{"formula": "Sn3HfSe8", "sg": "P-1", "case": "phosphorus dopant on a selenium site (PSe) (site 1 of 4), 1-in-16 replacement", "xc": "vdW-DF-cx", "remark": "doubtful: it includes the strain energy of another functional's geometry", "energy of substitution [eV]": 1.9}
{"formula": "Sn3TaS4Se4", "sg": "Pm", "case": "arsenic dopant on a selenium site (AsSe) (site 1 of 3), 1-in-8 replacement", "xc": "r2SCAN+D3(BJ)", "lattice constant a [Å]": 6.070, "lattice parameter b [Å]": 7.516, "unit-cell parameter c [Å]": 6.467, "average bond length at the dopant site (3 nearest neighbors) [Å]": 2.647, "volume change per atom [%]": 0.203}
{"formula": "Ni2RhIr", "sg": "I-4m2", "case": "platinum dopant on an iridium site (PtIr), 1-in-9 replacement", "xc": "r²SCAN", "lattice constant a [Å]": 3.625, "unit-cell parameter c [Å]": 7.474, "average bond length at the dopant site (12 nearest neighbors) [Å]": 2.610, "volume change per atom [%]": 0.282}
{"formula": "ZnMgCa2N", "sg": "P4/mmm", "xc": "r²SCAN", "remark": "doubtful: the cell and its end members may not have kept one structure", "mixing energy relative to Ca3ZnN and Mg3ZnN in the Pm-3m structure [meV/atom]": 0.483}
{"formula": "Ni4Pd4Rh", "sg": "I4/mmm", "case": "(110) surface plane, 22.4 Å thick", "xc": "optPBE-vdW", "remark": "doubtful: it includes the strain energy of another functional's geometry", "surface energy [J/m^2]": 1.6}
{"formula": "BiTeSe4", "sg": "P2/m", "xc": "HSE06+D3(BJ)", "calculated band gap [eV]": 0.0}
{"formula": "RuCa2Si2", "sg": "C2/m", "case": "gallium dopant on a silicon site (GaSi) (3-fold site), 1-in-12 replacement", "xc": "PBEsol", "electronic density of states near the Fermi level (within about 0.4 eV) [states/eV per atom]": 0.544}
{"formula": "SrLiBO3", "sg": "P21/c", "case": "germanium dopant on a boron site (GeB), 1-in-4 replacement", "xc": "r²SCAN", "energy of substitution [eV]": 4.7}
{"formula": "NbTi4Ge3", "sg": "I4/mcm", "case": "(100) surface plane, 10.0 Å thick", "xc": "PET-MAD-S 1.6 (machine-learned potential)", "surface energy [J/m^2]": 2.3}
{"formula": "4H-SiC", "sg": "P63mc", "case": "germanium dopant on a silicon site (GeSi) (site 2 of 2), 1-in-16 replacement", "xc": "MACE-MPA-0 (machine-learned potential)", "energy of substitution [eV]": 1.4}
{"formula": "AlCaSiN3", "sg": "P21", "case": "neutral oxygen in an interstitial position (O_i), 36-atom supercell", "measured": "undoped AlCaSiN3 (Cmc21): optical gap 5.3 eV (powder, absorption edge, approximate, diffuse reflection)", "xc": "DD-r2SCANH", "calculated largest gap near E_F [eV]": 5.916, "calculated energy gap between occupied and unoccupied states [eV]": 5.916}
{"formula": "Zn2SiSe4", "sg": "I-42d", "xc": "optPBE-vdW", "remark": "doubtful: it includes the strain energy of another functional's geometry", "formation enthalpy [eV atom⁻¹]": -0.5}
{"formula": "PtSTe", "sg": "Pm", "case": "bismuth dopant on a tellurium site (BiTe) (site 1 of 4), 1-in-8 replacement", "xc": "LDA", "remark": "doubtful: it includes the strain energy of another functional's geometry", "energy of substitution [eV]": 0.1}
{"formula": "AlMn", "sg": "Pm-3m", "measured": "AlMn (τ, P4/mmm): ordered moment 1.94 μB (for Mn)", "xc": "r²SCAN", "electronic density of states near the Fermi level (within about 0.4 eV) [states/eV per atom]": 0.508, "spin polarisation of the electronic states near the Fermi level [%]": -39.33, "max. atomic spin moment m_s [μ_B]": 3.377}
{"formula": "D022 Pd3V", "sg": "I4/mmm", "case": "(100) surface plane, 7.6 Å thick", "xc": "v2-sregTM", "remark": "not the ground state", "calculated band gap [eV]": 0.0}
{"formula": "AuSrP", "sg": "P63/mmc", "xc": "PET-OMat-S (machine-learned potential)", "atomic volume [Å³ per atom]": 24}
{"formula": "MoW2NbB4", "sg": "Amm2", "case": "neutral boron vacancy defect (VB) (site 1 of 3), pure-element reservoirs, 24-atom supercell", "xc": "r²SCAN", "defect formation enthalpy ΔH_f [eV]": 1.5}
{"formula": "FeZr3", "sg": "P4/mmm", "case": "(110) surface plane, 9.0 Å thick", "xc": "HSE06", "remark": "doubtful", "net spin moment [μB per atom]": 0.1}
{"formula": "CrScNa2Se4", "sg": "P2/m", "xc": "PBEsol", "max. atomic spin moment m_s [μ_B]": 2.926}
{"formula": "GaRh3La2Si4", "sg": "P-4m2", "case": "neutral silicon vacancy defect (VSi) (site 3 of 3), 30-atom supercell", "xc": "TM", "electronic density of states near the Fermi level (within about 0.4 eV) [states/eV per atom]": 0.595}
{"formula": "Al3Ti2Hf4C3", "sg": "C2/c", "case": "germanium dopant on a carbon site (GeC) (site 2 of 2), 1-in-6 replacement", "xc": "HISS", "electronic density of states near the Fermi level (within about 0.4 eV) [states/eV per atom]": 0.296}
{"formula": "GaZnBa", "sg": "Pnma", "xc": "HSE06", "remark": "doubtful: it includes the strain energy of another functional's geometry", "formation enthalpy [eV atom⁻¹]": -0.3}
{"formula": "ScCu4P2", "sg": "R-3m", "case": "(11-20) surface, 9.8 Å film", "xc": "HSE06", "electronic density of states near the Fermi level (within about 0.2 eV) [states/eV per atom]": 0.215}
{"formula": "Zn2Au4LaMg", "sg": "R-3m", "case": "(10-10) surface plane, 6.4 Å thick", "xc": "PET-MAD-S 1.6 (machine-learned potential)", "surface energy [J/m^2]": 1.1}